## a free-standing (0001) film of 2 cation layers cut from wurtzite (P63mc) GaN, 2×2 cell, with 3 × (OH⁻ added on the positive face and H⁺ added on the negative face) per 35 Å² cell
HSE06 on r²SCAN+rVV10 geometries results
remark: not checked against measurements; sensitive to the arrangement of H; the k-mesh can miss a band edge
electron affinity χ of the positively poled surface, referenced to the bulk conduction band minimum: 4.19 eV
electron affinity E$_{vac}$ − E$_C$ (bulk E$_C$, surface with negative bound polarization charge): 1.76 eV

## gas-phase ion-pair formation e⁻ + AuMe(C2H4) → AuMe⁻ + C2H4⁺ + e⁻
ωB97M-V//ωB97X-D3(BJ) results
remark: not checked against measurements
thermochemical threshold E$_{th}$(0 K): 10.90 eV

## amorphous In2O3, In atom (bonded to 6 O at 2.09 to 2.54 Å), defect-free, quenched sample 2
r²SCAN with semicore states results
remark: such values missed their lab check, which had only other elements; a learned potential made the glass
¹¹⁵In C_Q: 212 MHz

## reaction CH$_2$C(CH)C(CH$_2$)CH$_2$* → CH$_2$C(CH$_2$)C(CH)CH* + H* on Ru/Si-terminated CsCl-type RuSi(110)
rev-vdW-DF2 results
remark: not checked against measurements; the surface itself rearranges
reaction energy for separately adsorbed reactants and products: 0.21 eV

## fluorinated β-Ga2O3(010), with 11.6 F per nm², reaction Ga* + 3 F* + Sn(acac)2(g) → Ga vacancy + GaF2(acac)(g) + SnF(acac)(g) at a top Ga atom (originally bonded to 3 F and 2 O), 1.37 nm² cell
HSE06-D3(BJ)//r²SCAN+rVV10 results
remark: r2SCAN+rVV10 missed its lab check on which materials etch; the surface is metastable, as it has a lower form
energy of the overall reaction per atom removed: 3.05 eV

## a-TiO$_2$ (4.1 OH/nm²), reaction [C4H12NSi]* + Ru(tmm)(CO)3 → [C4H12NSi]Ru(tmm)(CO)2* + CO (Ru(tmm)(CO)3 = tricarbonyl(trimethylenemethane)ruthenium) at a full inhibitor layer of bis(dimethylamino)dimethylsilane (bound by SiMe2(NMe2)2 + H* → SiC4H12N* + C2H7N; 2.0 per nm²), 1.46 nm² supercell
r²SCAN+rVV10 results
remark: an unconfirmed saddle; one patch of a glass that a learned potential made
d$_{TS}$(Ru–N), reacting atoms: 2.92 Å
d$_{TS}$(Ru–C), reacting atoms: 2.69 Å

## the aqueous cleavage of the Si-N bond of Si(NH2)3-NHSi(NH2)3 (a cluster model of silicon nitride) by H3PO4, 3 further explicit waters, etchant at 1 mol/L, associative path
PBE0-D3(BJ)/SMD//B3LYP-D4 results
remark: this method missed its lab check; the change with temperature is unreliable; probably overstates the barrier, as another protonated group would leave first; ωB97M-V's Si-N barriers are far below those from measured etch rates
log10(k$_{Eyring}$/s⁻¹) per bond at 80 °C with 1 mol/L etchant: 8.8
log10(k$_{Eyring}$/s⁻¹) per bond at 160 °C with 1 mol/L etchant: 9.5

## gas-phase reaction Mg(CF3)2 → Mg(CF3) + CF3
CCSD(T)//PBE0-D3(BJ) results
remark: not checked against measurements
reaction enthalpy for bond cleavage at 298 K: 267.7 kJ mol⁻¹

## monoclinic arsenic(III) selenide, $\mathrm{P_{i}}$
HSE06 hybrid DFT results
remark: a lower state may be missing; a charge may not be stable; a further charge may be stable; this method missed its lab check
lowest stable defect charge state: -3 e

## polar orthorhombic (Pca21) Hf0.5Zr0.5O2 with Er on 6.25% of the cation sites and compensating vacancies on 1.56% of the O sites, stress-free, one quasi-random Hf15Zr15Er2O63 cell, single domain, axis 1 the long one and 3 along the polarization as counted from fluorite
DFT (PBEsol) results
remark: not checked against measurements
33 component of the piezoelectric strain tensor d: -2.2 pm/V
31 component of the piezoelectric strain tensor d: -1.6 pm/V
32 component of the piezoelectric strain tensor d: -2.6 pm/V
15 component of the piezoelectric strain tensor d: -2.4 pm/V
24 component of the piezoelectric strain tensor d: 8.6 pm/V
effective d33,f of a film clamped by its substrate, along c: -3.59 pm/V

## a-HfO$_2$ (6.7 OH/nm²), reaction OH* + SiMe3(NHSiMe3) → hmds* + H2O (SiMe3(NHSiMe3) = hexamethyldisilazane), 1.19 nm² supercell
ωB97M-V//r²SCAN+rVV10 results
remark: r2SCAN+rVV10 missed its lab check on barriers; one patch of a glass that a learned potential made
activation barrier from the adsorbed state: 1.17 eV
ΔE$_{TS}$ (vs. separated reactants): 0.03 eV

## P in place of one Al atom 4.2 Å below the Al/Ni-terminated NiAl(110) surface
RPBE on rescaled rev-vdW-DF2 geometries results
remark: the same calculation in rev-vdW-DF2 missed its lab check on pure metals
substitution energy E$_{sub}$ with PH$_3$ gas minus 3/2 H$_2$ as the P reservoir and solid Al as the Al reservoir: 1.33 eV